compound	symmetry	method	lattice thermal conductivity in r2SCAN with dispersion forces at 300 K in the best direction [W/(m K)]
LuOBr	P4/nmm	r2SCAN+rVV10	7.78
Hf2Se3S3	Pm	r2SCAN+D4	16.5
GeS2	P42/nmc	r2SCAN+D4	38.9
AsSe2	C2	r2SCAN+D4	1.3
LuBiTe3	R3m	r2SCAN+rVV10	2.9
Te4O9	R-3	r2SCAN+rVV10	3.4
TmOI	P4/nmm	r2SCAN+D4	7.9
SiTeS	P21/c	r2SCAN+D4	5.2
SiSeS	P21/c	r2SCAN+D4	6.0
alpha-GeSe	-	r2SCAN+rVV10	9.0